DFT results

compound  space group  theory  remark  E_mix (ref. MgTe and MgSe, both P63mc) [meV atom⁻¹]
Mg4TeSe3  P6_3mc, #186  WC  doubtful: it includes the strain energy of another functional's geometry  8.190
Mg4Te3Se  P63mc  PBEsol+D3  doubtful: it includes the strain energy of another functional's geometry  6.833